Formula; System; Functional; Remark; Result
amorphous Ga-Zn oxide (Ga:Zn = 5:1); O atom (bonded to 3 Ga and 1 Zn at 1.86 to 2.10 Å), defect-free, quenched sample 8; r2SCAN; "such values missed their lab check; a learned potential made the glass"; "electric quadrupole coupling constant C_Q of the O-17 nucleus -3.46 MHz; electric field gradient asymmetry parameter 0.24"
a-GaZnO (Ga:Zn = 1:1); "O atom (bonded to 1 Ga and 2 Zn; 1.85 Å from the defect) at interstitial H (charge +1; as a hydroxyl; nearest metals Ga at 2.4 Å, Ga at 2.4 Å, Zn at 2.5 Å, Zn at 2.6 Å and Zn at 2.9 Å)"; HSE06 on r2SCAN geometries; "such values missed their lab check; a learned potential made the glass; the sign means little, as η is near 1"; electric quadrupole coupling constant C_Q of the O-17 nucleus -4.52 MHz
amorphous In-Ga oxide (In:Ga = 1:2); "O atom (bonded to 2 In and 1 Ga; 3.46 Å from the defect) at an O vacancy with one H 2.7 Å away (charge -1; as H on metal; the missing O was bonded to 1 In and 2 Ga; the metals nearest to the vacant site are Ga at 0.8 Å, In at 2.3 Å, Ga at 2.8 Å, Ga at 3.2 Å and Ga at 3.5 Å)"; r2SCAN; "such values missed their lab check; a learned potential made the glass; metals trap two of the electrons, and in HSE06 such forms are almost never as stable as charge +1"; "electric quadrupole coupling constant C_Q of the O-17 nucleus 4.19 MHz; electric field gradient asymmetry parameter 0.41"
a-GaZnO (Ga:Zn = 1:2); "O atom (bonded to 1 Ga and 3 Zn; 2.93 Å from the defect) at an O vacancy holding one H (charge -1; as H on metal; the missing O was bonded to 1 Ga and 2 Zn; nearest metals Zn at 1.4 Å, Ga at 1.6 Å, Zn at 2.3 Å, Zn at 3.2 Å and Zn at 3.3 Å)"; r2SCAN; "such values missed their lab check; a learned potential made the glass; metals trap two of the electrons, and in HSE06 such forms are almost never as stable as charge +1"; "electric quadrupole coupling constant C_Q of the O-17 nucleus -2.58 MHz; electric field gradient asymmetry parameter 0.73"
a-GaZnO (Ga:Zn = 2:1); O atom (bonded to 2 Ga and 1 Zn at 1.80 to 1.99 Å) (the higher in coupling of 2 such), quenched structure 3, no defects; r2SCAN; "such values missed their lab check; a learned potential made the glass"; "electric quadrupole coupling constant C_Q of the O-17 nucleus 5.76 MHz; electric field gradient asymmetry parameter 0.61"
amorphous multicomponent oxide with In, Ga and Zn cations in a mole ratio of 1:3:2; "O atom (bonded to 1 In, 1 Ga and 1 Zn; to 1 In, 2 Ga and 1 Zn without the defect; 2.78 Å from the defect) at an O vacancy (charge 0; the missing O was bonded to 1 Ga and 3 Zn; nearest metals Zn at 1.2 Å, Ga at 1.4 Å, Zn at 3.0 Å, Zn at 3.2 Å and Ga at 3.2 Å)"; r2SCAN; "such values missed their lab check; a learned potential made the glass; includes a lasting rearrangement of the glass"; "electric quadrupole coupling constant C_Q of the O-17 nucleus 2.36 MHz; electric field gradient asymmetry parameter 0.73"
amorphous multicomponent oxide with In, Ga and Zn cations in a mole ratio of 1:1:4; "O atom (bonded to 1 Ga and 2 Zn; to 1 Ga and 3 Zn without the defect; 3.72 Å from the defect) at an O vacancy (charge 0; the missing O was bonded to 4 Zn; nearest metals Zn at 1.6 Å, Zn at 1.9 Å, Zn at 1.9 Å, Zn at 3.0 Å and In at 3.6 Å)"; HSE06 on r2SCAN geometries; "such values missed their lab check; a learned potential made the glass"; electric quadrupole coupling constant C_Q of the O-17 nucleus 3.74 MHz
a-InZnO (In:Zn = 1:3); "O atom (bonded to 1 In and 3 Zn; 2.81 Å from the defect) at an O vacancy with one H 4.1 Å away (charge -1; as H on metal; the missing O was bonded to 1 In and 3 Zn; the metals nearest to the vacant site are In at 1.4 Å, Zn at 1.8 Å, Zn at 2.1 Å, Zn at 2.7 Å and Zn at 3.3 Å)"; r2SCAN; "such values missed their lab check; a learned potential made the glass; it may ionize in a larger cell; metals trap two of the electrons, and in HSE06 such forms are almost never as stable as charge +1"; "electric quadrupole coupling constant C_Q of the O-17 nucleus 3.17 MHz; electric field gradient asymmetry parameter 0.35"
a-InGaO (In:Ga = 2:1); "O atom (bonded to 1 In and 3 Ga; to 1 In and 2 Ga without the defect; 3.05 Å from the defect) at interstitial H (charge -1; as a hydroxyl; nearest metals In at 2.4 Å, Ga at 2.4 Å, In at 2.6 Å, In at 2.6 Å and In at 3.1 Å)"; HSE06 on r2SCAN geometries; "such values missed their lab check; a learned potential made the glass; metals trap two of the electrons, and in HSE06 such forms are almost never as stable as charge +1; includes a lasting rearrangement of the glass"; electric quadrupole coupling constant C_Q of the O-17 nucleus 4.17 MHz
a-InZnO (In:Zn = 5:1); "O atom (bonded to 4 In; 3.35 Å from the defect) at an O vacancy (charge 0; the missing O was bonded to 3 In; nearest metals In at 1.8 Å, In at 1.9 Å, In at 2.4 Å, Zn at 3.0 Å and In at 3.8 Å)"; HSE06 on r2SCAN geometries; "such values missed their lab check; a learned potential made the glass; the sign means little, as η is near 1"; electric quadrupole coupling constant C_Q of the O-17 nucleus -2.85 MHz
amorphous multicomponent oxide with In, Ga and Zn cations in a mole ratio of 2:1:3; "O atom (bonded to 1 In, 1 Ga and 1 Zn; to 1 In, 1 Ga and 2 Zn without the defect; 3.36 Å from the defect) at an O vacancy (charge +2; the missing O was bonded to 2 In and 1 Zn; nearest metals Zn at 2.3 Å, In at 2.3 Å, In at 2.8 Å, In at 3.1 Å and In at 3.2 Å)"; LAK on r2SCAN geometries; "such values missed their lab check; a learned potential made the glass"; electric quadrupole coupling constant C_Q of the O-17 nucleus 4.54 MHz
a-InGaO (In:Ga = 1:5); "O atom (of a hydroxyl; neighbours Ga at 1.96 Å (which has 5 O), In at 2.13 Å (6 O); H at 0.989 Å; 0.99 Å from the defect) at interstitial H (charge +1; as a hydroxyl; nearest metals Ga at 2.5 Å, Ga at 2.6 Å, In at 2.7 Å, Ga at 3.2 Å and Ga at 3.4 Å)"; LAK on r2SCAN geometries; "such values missed their lab check; a learned potential made the glass; includes a lasting rearrangement of the glass"; "electric quadrupole coupling constant C_Q of the O-17 nucleus 6.71 MHz; electric field gradient asymmetry parameter 0.73"